Within WC, CaLaAuGa (F-43m) is found to have an electronic DOS in a window of about ±0.2 eV centered on the Fermi energy of 0.657 states/eV per atom and a mean magnitude of the group velocity on the Fermi surface of 4.681 10⁵ m/s. Within DFT-LDA, Cs2Na2OI2 (I4/mmm) is found to have a m_e* of 0.29 m₀. Within DFT (PBEsol), ordered ZnS0.75Te0.25 (R3m) (-4.5% strain along the [0001] axis, no transverse cell relaxation) is found to have a theoretical E_gap of 0.4 eV. InAlS3 (C2/m) was studied in BEEF-vdW, where its V/N equals 25 Å^3/atom. Within DFT-LDA, Cd4Br3Cl5 (Pm) is found to have a G_Hill of 14.65 GPa, a Young's modulus (Voigt–Reuss–Hill average) of 38.73 GPa, a largest normal-mode wavenumber at the simulation cell's Brillouin-zone center of 247.8 cm^-1, a formation energy referenced to the R-3m phases of CdBr2 and CdCl2 of 4.895 meV per atom and a ν_VRH of 0.322. La2ScAu (P4mm) was studied in vdW-DF, where its ΔH_f equals -0.4 eV/atom. lanthanum fluoroselenide (R-3m) was studied in PET-MAD-S 1.6 (machine-learned potential), where its lowest q = 0 optical phonon frequency ν_opt (minus sign if imaginary) equals 32.33 cm^-1. NiZnGa (Pmmm) was studied in DFT (PBEsol) (remark: without LO-TO splitting), where its ω_max(Γ) equals 300 cm^-1. Within HSE06 hybrid DFT, Pd2NiSn4 (R-3m) is found to have a V/N of 20 Å^3/atom. ordered LiTlS0.5Te1.5 (C2) (biaxially strained by +1% in the (001) plane, cell otherwise fixed) was studied in evGW@r2SCAN, where its theoretical direct gap E_g,dir equals 1.641 eV. Within MACE-MPA-0 (machine-learned potential), SrPdH6 (R-3m) is found to have a V/N of 10 Å^3/atom. Within r2SCAN+D4, CuAgAl2Br8 (C2) (remark: doubtful) is found to have a reciprocal of the direction-averaged inverse hole effective mass of 3.899 m₀. Within DFT-LDA, TiCo3Ga4 (P4/mmm) is found to have an electronic DOS in a window of about ±0.2 eV centered on the Fermi energy of 0.501 states/eV per atom. RhCo3Al4 (P4/mmm) was studied in vdW-DF2, where its V/N equals 13 Å^3/atom. Ta4W (R-3m) (-3% uniaxial deformation along [11-20]) was studied in MACE-MPA-0 (machine-learned potential), where its lowest q = 0 optical phonon frequency ν_opt (minus sign if imaginary) equals 115.2 cm^-1. Zn3S2Se (P31m) was studied in DFT (PBEsol) (remark: without LO-TO splitting), where its ω_max(Γ) equals 323 cm^-1. ZnPd3Cu4 (Im-3m) was studied in PET-OMat-S (machine-learned potential) (remark: doubtful: the cell and its end members may not have kept one structure), where its formation energy referenced to the Pm-3m phases of PdCu and ZnCu equals -39.63 meV per atom. FeRh2In (P4/mmm) (-3% uniaxial deformation along [100]) was studied in PBEsol+DMFT, where its long-time d-shell moment in the paramagnet (maximum over sites) equals 2.992 Bohr magnetons and its largest instantaneous d-shell moment m_inst equals 3.120 Bohr magnetons. Within BLYP, ScZnAsO (R-3m) is found to have a m_e* of 1.08 m₀. Within SCAN+rVV10, ordered Cd0.5Zn0.5Se0.5Te0.5 (R3m) ((10-10)-plane biaxial strain: +0.8%) is found to have an E_strain of 0.825 meV per atom and an average in-plane stress (tensile positive) of 0.746 GPa. Within PBEsol+D3(BJ), CsSnF2Br (Cm) (-1.5% uniaxial deformation along [010]) is found to have a V/N of 27 Å^3/atom. Within SevenNet-0 (machine-learned potential), PtAuAg2 (P-6m2) is found to have a V/N of 17 Å^3/atom. Cs2FeF5 (P4/mmm) was studied in MACE-MPA-0+D3(BJ) (machine-learned potential), where its elastic-constant Debye temperature T_D equals 225.4 K. Within PBEsol on HSE06 bands+SOC, ordered MgSe0.5Te0.5 (R-3m) is found to have a hole drift mobility μ_p (⊥ c, T = 300 K) of 88.22 cm2/V·s, a hole mobility along the c axis at 300 K of 7.408 cm2/V·s, a 300 K average hole mobility in the plane of the applied strain of 88.22 cm2/V·s and a μ_h,⊥ (⊥ to strained plane, T = 300 K) of 7.408 cm2/V·s. Within DFT (PBEsol), ordered Ba0.8Ca0.2Te (R-3m) is found to have an elastic-constant Debye temperature T_D of 184.4 K. BaZnO2 (R-3m) (at 3 GPa) was studied in HSE06 hybrid DFT, where its theoretical E_gap equals 3.9 eV. CuZr2As3 (P-4m2) was studied in HSE06 hybrid DFT, where its theoretical E_gap equals 0.0 eV. Within revTPSS, K2ScRuO6 (Amm2) (remark: doubtful: it includes the strain energy of another functional's geometry) is found to have a ΔH_f of -1.6 eV/atom. Within r2SCAN meta-GGA, Ca3Zn5S7Se (P3m1) is found to have a V/N of 24 Å^3/atom. HfZr2C3 (P3m1) ((0001)-plane biaxial strain: -0.8%) was studied in r2SCAN meta-GGA, where its lowest q = 0 optical phonon frequency ν_opt (minus sign if imaginary) equals 71.64 cm^-1. Within DFT (PBEsol), InHI (Immm) (remark: doubtful) is found to have a cell parameter along the c axis of 15.13 angstrom. BrCl (Cmcm) (+1% biaxial strain in the (100) plane) was studied in HSE06+D3, where its lowest q = 0 optical phonon frequency ν_opt (minus sign if imaginary) equals -133.0 cm^-1.